Compound & Symmetry & Case & Functional & Result \\
\hline
ordered Zr0.75Ti0.25SnO3 & R-3 & - & DFT (r2SCAN) & mean atomic volume 17.7 Å³/atom \\
strontium lead oxide (Sr2Pb3O8) & C2/m & - & DFT (r2SCAN) & magnetic moment per atom 0.00 μ_B/atom \\
Mg3Zn12GeF32 & Cmmm & - & r²SCAN+rVV10 & magnetic moment per atom 0.00 μ_B/atom \\
intermetallic Fe6Co3Pd & P4/mmm & - & DFT (r2SCAN) & mean atomic volume 12.0 Å³/atom \\
sodium nickel molybdenum oxide (Na2Ni2Mo3O12) & Pna2_1 & - & r²SCAN+U & mean atomic volume 13.3 Å³/atom \\
Li2PoO4 & P4_122 & point defect Cu_i & DFT (r2SCAN) & relaxation volume Ω_rel of an interstitial copper atom 15.8 Å³; change in total magnetization of the cell upon insertion of one Cu atom 0.99 μ_B \\
Hf12Pb5B6Bi4 & P-62m & - & r²SCAN, harmonic & minimum optical phonon frequency at q = 0 (r2SCAN, imaginary given as negative) 20 cm-1; highest zone-centre mode frequency from r²SCAN, neglecting LO–TO splitting 622 cm-1; r2SCAN frequency of the softest cell-doubling mode (imaginary shown as negative) -1 cm-1; highest r2SCAN phonon frequency 638 cm-1 \\
CsNb30C15O6 & P-31m & - & DFT (r2SCAN) & mean atomic volume 14.6 Å³/atom \\